orthorhombic SnCa₂Sb₂ [#71] by r2SCAN+SOC -> volume 29.5 Å³ per atom
Mg2Sc2Au3Zn [P-4m2] by DFT (PBEsol) -> resistivity at 300 K 17.9 μΩ cm